Computed values

formula & symmetry & case & method & result & measured \\
\hline
rock-salt NaBr & Fm-3m & -1.2% biaxial strain in the (001) plane & DFT-PBE & static dielectric constant κ 7 & unstrained NaBr (Fm-3m): static permittivity = 5.99 (at 2 MHz) \\
CuSe & P4/nmm & -0.75% uniaxial deformation along [100] & PBE+D3(BJ) & lowest optical phonon frequency at Γ (imaginary shown as negative) 112.7 cm⁻¹ & - \\